Task: estimate the GGA-PBEsol result for a sheet of vanadium(III) oxychloride (VOCl).
Answer: work function 5.21 eV

Q: What does GGA-PBEsol give for a sheet of Fe2SeTe (remark: doubtful)?
A: The work function is 4.72 eV.